{"formula": "lone Sc atom on a substrate-free h-BN monolayer having a single vacancy at an N site", "xc": "r2SCAN+rVV10", "remark": "this method missed its lab check", "energy at the top of the pass-through barrier, relative to the atom far from the sheet [eV]": 0.32, "saddle-point energy for Sc permeation through the sheet, relative to bulk Sc [eV]": 4.52, "energy difference between the penetration transition state and an adatom on the pristine sheet, positive if the transition state is higher [eV]": 0.97}
{"formula": "Ag_6 adsorbed on F-covered α-cristobalite SiO2(101) (4.9 F/nm²)", "case": "lowest-energy structure found, unreacted with the surface", "xc": "HSE06+D3(BJ)//r2SCAN+rVV10", "remark": "the same calculation in r2SCAN+rVV10 missed its lab check", "Eb = [n E_adatom/slab − E_cluster/slab − (n − 1) E_slab]/n [eV]": 1.27, "mean adsorption energy per atom relative to free atoms (positive = exothermic) [eV]": 1.52, "binding energy relative to separate adsorbed clusters of 4 and 2 atoms (positive if bound) [eV]": 2.05}
{"formula": "Si(111) with each surface Si atom capped by one hydrogen atom", "case": "reaction Si-H* + BCl3 → Si-BCl2* + HCl (ligand exchange on a hydrogen-ended surface), in-plane supercell area of 1.15 nm²", "xc": "transition-state theory on HSE06-D3(BJ)//r2SCAN+rVV10 with a CCSD(T) cluster correction", "remark": "not checked against measurements", "common logarithm of the rate coefficient in s⁻¹ for reaction from the adsorbed state at T = 300 °C": -3.5, "common logarithm of the rate coefficient in s⁻¹ for reaction from the adsorbed state at T = 400 °C": -1.1}
{"formula": "gaseous tetrakis(tert-butoxo)tin (Sn(OtBu)4)", "case": "Sn atom (bonded to 4 O), molecule in vacuo", "xc": "PBEsol ΔSCF on r2SCAN+rVV10 geometries", "remark": "its calibration, in a metal, may not carry over", "Sn 3d5/2 CEBE (vs. vacuum, calibrated to one measured line) [eV]": 491.99}